Formula  Symmetry  Case  Theory  Remark  net magnetic moment of the simulation cell (spin only) [μ_B]  Maximum spin magnetic moment on a single atom [μ_B]
indium gallium aluminum nitride (In3Ga2AlN6)  P3m1, #156  Zn on the In site (site 1 of 3), with 11.1% zinc  DFT (PBEsol)  doubtful  0.251  0.052
zinc tin oxide (ZnSn3O4)  I4mm, #107  Ga on the Zn site, 1/4 substitution  PBE+D3(BJ)  -  1  0.109